DFT results

| compound | space group | case | theory | result |
|---|---|---|---|---|
| α-Fe (001) | - | film thickness 9.9 Å | DFT-PBE | mean nearest-neighbour (NN) spacing 2.441 Å; vertical distance between the film's topmost and bottommost nuclei 8.515 Å; shortest interatomic distance d$_{min}$ 2.432 Å |
| As1 Br1 Zr1 | P3m1, trigonal | sheet, 3-layer | PBE+D3(BJ) | mean nearest-neighbour (NN) spacing 2.689 Å; vertical distance between the top and bottom atoms 15.77 Å; average spacing between neighboring layers 6.242 Å |
| Co1 Ni1 Pt2 (110) | Pmmm, orthorhombic | film thickness 4.4 Å | DFT-PBE | mean nearest-neighbour (NN) spacing 2.564 Å; vertical distance between the film's topmost and bottommost nuclei 2.200 Å; shortest interatomic distance d$_{min}$ 2.520 Å |
| Cd1 Ge1 Sr1 Te4 | - | (100) film, thickness: approx. 13 Å, indexing: ordered cell, substitution: S for outermost Te | DFT-PBE | mean nearest-neighbour (NN) spacing 2.653 Å; vertical distance between the top and bottom atoms 10.67 Å; first-neighbor distance from a substitutional site to the film's host atoms 2.249 Å |
| MnP-type NiSi | Pnma | (001) surface, 11.3 Å film | DFT-PBE | mean nearest-neighbour (NN) spacing 2.285 Å; vertical distance between the film's topmost and bottommost nuclei 9.923 Å; shortest interatomic distance d$_{min}$ 2.259 Å |
| Hf1 Ir1 Si2 (100) | Pmn2$_{1}$, orthorhombic | film thickness 4.0 Å | DFT-PBE | mean nearest-neighbour (NN) spacing 2.484 Å; vertical distance between the film's topmost and bottommost nuclei 2.273 Å; shortest interatomic distance d$_{min}$ 2.400 Å |
| As1 In3 P1 Sb1 (100) | Imm2, orthorhombic | film thickness 6.5 Å | DFT-r2SCAN | mean nearest-neighbour (NN) spacing 2.635 Å; vertical distance between the film's topmost and bottommost nuclei 5.187 Å; shortest interatomic distance d$_{min}$ 2.562 Å |
| Bi1 Sb1 Se2 Te1 | P2/m, monoclinic | sheet, 2-layer | PBE+D3(BJ) | mean nearest-neighbour (NN) spacing 2.885 Å; vertical distance between the top and bottom atoms 16.91 Å; average spacing between neighboring layers 9.651 Å |